Computed values

Li(110)–V-terminated V$_{2}$AlC(0001) interface | r2SCAN+rVV10 | reversible work per unit area to separate the interface into two free surfaces: 2.23 J m-2 | interfacial work of adhesion (bounded above by 2γ of the metal): 1.10 J m-2 | contact angle (CA): 0 ° | interface distance d$_{int}$: 2.43 Å
a-Sc$_{0.5}$Si$_{0.5}$O$_{1.07}$N$_{0.46}$/AlGaAs$_{2}$ insulator-semiconductor interface | r2SCAN with hybrid band edges (remark: a learned potential made the glass; this method failed its lab check) | conduction-edge offset (barrier for electrons): 1.538 eV | valence-edge offset (barrier for holes): 2.348 eV